Formula  Space group  Functional  Remark  ΔHf [eV atom⁻¹]  experimental value
Au4In  I4/m  HSE06  -  -0.12  -
Ta2Al3  C2/m  MACE-MPA-0 (machine-learned potential)  -  -0.24  Ta2Al3 (phase not stated): formation enthalpy -0.196 eV/atom (298 K, Knudsen effusion mass spectrometry)
Mo-Zn-Cu compound MoZn2Cu  I4/mmm, no. 139  PBEsol  -  0.28  -
barium gold copper germanide Ba2Au4CuGe3  P-4m2, no. 115  PET-MAD-S 1.6 (machine-learned potential)  -  -0.49  -
platinum nickel aluminum germanide Pt4NiAl2Ge3  Amm2, no. 38  r2SCAN  doubtful: it includes the strain energy of another functional's geometry  -0.36  -
CSiZr2  P63/mmc, no. 194  LAK  doubtful: it includes the strain energy of another functional's geometry  -0.77  -
CuZr  Cmcm  PBEsol  -  -0.14  -
As2BaCr2O8  P1, no. 1  PBE+U  -  -2.16  -
chromium cobalt tin silicide Cr4Co8Sn3Si  R-3m, no. 166  r2SCAN  -  -0.03  -
Mo-Pt-Cu compound Mo3Pt2Cu3  R32, no. 155  MS1  -  0.10  -
titanium niobium nitride Ti4NbN4  I4/m, no. 87  PBEsol  -  -1.72  -
TiPt2Si6  P-3m1  vdW-DF-C09  doubtful: it includes the strain energy of another functional's geometry  -0.33  -